Computed values

RPBE ΔSCF on r²SCAN+rVV10 geometries predicts that a surface Ti atom (bonded to 5 N, and to Si of the adsorbate; level with the adsorbate-free surface's top heavy atom) beside the adsorbed product of the step SiH(NMe2)3 → SiH(NMe2)2* + NMe2* on pristine TiN(100) (areal coverage of 0.86 per square nanometer) (remark: its lab check passed, but had no case like this; the program warned about the relaxation's electronic state; the product may have lower forms) has a XPS chemical shift of Ti 2p3/2 from the substrate component of -0.01 eV.
r²SCAN+rVV10 predicts that initially bare Nb(110), after adsorbing 6.5 Br per nm² (0.92 nm² cell) has a mean QTAIM (Bader) atomic charge in the starting surface, surface Nb subsequently bonded to 1 added Br of -0.10 e, a mean QTAIM (Bader) atomic charge of surface Nb in the modified surface, 1 added Br attached of 0.19 e, a ⟨d(Nb–Nb)⟩ of the intact back bonds before modification for surface Nb bonded to 1 of the added Br atoms of 2.827 Å and a mean interatomic distance along intact Nb–Nb back bonds in the modified surface, for surface Nb binding 1 added Br of 2.828 Å.
DFT-r2SCAN predicts that Sn_Ti-doped cubic SrTiO3 (Pm-3m) at 12.5% Ti-site occupancy (2.1×10^21 cm^-3) (periodic charge-neutral doping, pristine r2SCAN lattice constants, SOC not included) (remark: not checked against measurements; forms that distort the whole host were lower) has a number of free charge carriers in the host bands per impurity atom of 0.00.
RPBE//rev-vdW-DF2 predicts that the decomposition of adsorbed Ni(CH3CH(CH2)NCHCHNCH(CH3)CH3) to an adsorbed Ni atom and adsorbed CH3CH(CH2)NCHCHNCH(CH3)CH3 on the Al-terminated (100) surface of NiAl has a forward barrier Ea,fwd, referenced to the adsorbed reactant of 0.99 eV.
RPBE//rev-vdW-DF2 gives Al adatom on Ru(0001) precovered with 13.2 Al atoms per nm² (simulation cell of 1.59 nm² in the surface plane) (remark: the same calculation in rev-vdW-DF2 missed its lab check on clean surfaces; the surface itself rearranges; the search may have missed a lower arrangement of the layer) a formation energy referenced to solid Al of -0.62 eV.
DD-PBE0 on HSE06 geometries predicts that the (Ta_{Zr} + La_{Zr}) complex in monoclinic zirconium dioxide (#14) (charge +1, spin 1/2, about C1 symmetry, nucleus: O with 1 Ta at 2.02 Å, 1 Zr at 2.08 Å, 1 O at 2.09 Å and 1 La at 2.40 Å, 2.09 Å from the atom with the most spin) (remark: a lower, rearranged state exists) has an a_iso(¹⁷O) of -54.2 MHz, an anisotropic part b of the ¹⁷O hyperfine interaction (A∥ = a_iso + 2b) of -65.2 MHz, an e²qQ/h for ¹⁷O of -5.98 MHz and a N↑ − N↓ in the atom's Voronoi cell of 0.390 electrons.
DFT-r2SCAN gives an O atom (bonded to 2 Ga and 1 Zn; 3.94 Å from the defect) at an O vacancy (charge +2; the missing O was bonded to 2 Ga and 2 Zn; nearest metals Ga at 2.2 Å, Zn at 2.4 Å, Zn at 2.5 Å, Ga at 2.6 Å and Ga at 3.2 Å) in amorphous Ga-Zn oxide (Ga:Zn = 1:1) (remark: such values missed their lab check; a learned potential made the glass) a ¹⁷O quadrupolar coupling constant C_Q of 5.19 MHz and an asymmetry ηQ of the quadrupole coupling tensor of 0.23.
G0W0@ωB97X-D3(BJ)//ωB97X-D3(BJ) gives gaseous MoBr(CO)3 (name: bromotricarbonylmolybdenum) (remark: not checked against measurements) a binding energy of occupied level 1 counted down from the HOMO, degenerate levels counted once of 8.6 eV, a binding energy of occupied level 2 counted down from the HOMO, degenerate levels counted once of 8.9 eV, a binding energy of occupied level 3 counted down from the HOMO, degenerate levels counted once of 8.9 eV, a binding energy of occupied level 4 counted down from the HOMO, degenerate levels counted once of 9.1 eV, a binding energy of occupied level 5 counted down from the HOMO, degenerate levels counted once of 9.2 eV and a binding energy of occupied level 6 counted down from the HOMO, degenerate levels counted once of 10.8 eV.